[DFT (r2SCAN)] Mg₂IrCu in P4/mmm, No. 123: average volume per atom = 14.8 Å3/atom
[DFT (r2SCAN)] Ba2Pd6AlP in R-3m: average volume per atom = 21.2 Å3/atom
[DFT (r2SCAN)] La₂Mn₂Ni₁₅ in R3̄m, No. 166: average volume per atom = 13.1 Å3/atom
[DFT (r2SCAN)] Sr2Au5Ga2 in P4/mmm: average volume per atom = 21.8 Å3/atom
[DFT (r2SCAN)] CaMg₂Ir in Pnma, No. 62: average volume per atom = 21.5 Å3/atom
[DFT (r2SCAN)] AgSbSe₂ in I4₁/amd, No. 141: average volume per atom = 23.8 Å3/atom
[r²SCAN+rVV10] AgPd3Cl8 in C2/m: average volume per atom = 23.3 Å3/atom
[DFT (r2SCAN)] Mn₂CrAl in Fm3̄m, No. 225: average volume per atom = 14.5 Å3/atom